compound & space group & case & method & remark & result \\
\hline
ZrTa2Al4 & I4/mmm & (101) surface, 4.2 Å film & EAM (force field) & - & surface energy 1.22 J/m² \\
Nb4BSi & P4/mcc, no. 124 & vanadium replacing Nb, on 1 of 16 sublattice sites & MS1 & doubtful: it includes the strain energy of another functional's geometry & substitution energy 0.35 eV \\
Sc6Ga2N & Fm-3m, no. 225 & Al replacing Ga (Al_{Ga}), on 1 of 8 sublattice sites & HSE06 & - & N(E) within ~0.4 eV of E_F 0.708 states/eV per atom \\
TiMo3 & Cmmm, no. 65 & (010) surface, 11.2 Å thick & WC & - & N(E) within ~0.2 eV of E_F 1.072 states/eV per atom \\
CoI3 & C2/m, no. 12 & - & HSE06 & doubtful & effective mass of electrons 1.13 mₑ \\
YbAuIn & P-62m, no. 189 & (10-10) surface, 6.7 Å thick & r2SCAN & doubtful & N(E) within ~0.2 eV of E_F 1.318 states/eV per atom \\
ZrSn2O6 & P-31m & neutral O vacancy, 27-atom cell, from the pure elements & PBEsol & - & defect formation enthalpy ΔH_f 4.01 eV \\
BaCuZn2 & R-3m, no. 166 & - & PET-OMAD-S (machine-learned potential) & without LO-TO splitting & highest phonon wavenumber at q = 0 (without LO–TO splitting) 197 cm⁻¹ \\
Ca4SiGeO8 & Cmmm, no. 65 & - & HSE06 & - & ρ 4.152 g/cc; mean nearest-neighbor separation 1.950 Å; unit-cell edge length a 5.160 Å; lattice constant b 11.69 Å; lattice parameter c 5.159 Å; average distance from Si to its 6 nearest neighbors 1.788 Å \\
ZrMnZn2Cu2 & Imm2, no. 44 & - & LDA & - & bulk elastic modulus 150 GPa \\
Ga3Al2As3Sb2 & Cm, no. 8 & Te replacing As (Te_{As}) (next to 1 Al and 3 Ga), on 1 of 9 sublattice sites & r2SCAN & - & unit-cell edge length a 13.80 Å; lattice constant b 4.229 Å; lattice parameter c 10.18 Å; average bond length at the dopant site (4 nearest neighbors) 2.732 Å; per-atom volume change ΔV/V_0 2.366 % \\
CaLaRh4In2 & P-6m2, no. 187 & neutral La on the In site (La_{In}), 32-atom host supercell & r2SCAN+SOC & - & N(E) within ~0.4 eV of E_F 0.634 states/eV per atom \\
YInSe3 & R3c, no. 161 & (11-20) surface, 3.5 Å thick & PBEsol & - & electron affinity χ 3.89 eV \\
AlNi3Te4Br4 & P1 & - & rev-vdW-DF2 & - & average distance from Al to its 6 nearest neighbors 2.636 Å \\
CrN & I4/m & (101) surface, 8.5 Å film & PBEsol & - & mean nearest-neighbor separation 1.791 Å; slab thickness d between the centres of the outermost atoms 7.403 Å; separation of the closest pair of atoms 1.758 Å \\
Sc2Rh6B & Fm-3m, no. 225 & neutral interstitial B (B_{i}), 36-atom supercell, elemental reference states & PET-OMAD-S (machine-learned potential) & - & defect formation enthalpy ΔH_f 0.32 eV \\